First-principles data

Within HSEsol, ZrWTa2C4 (#2) is found to have a density of states within about 0.4 eV of the Fermi energy of 0.296 states/eV per atom.

The (001) surface of CsTeSe3 (P21/c) (6.5 Å film) was studied in DFT-PBEsol, where its IP equals 3.55 eV.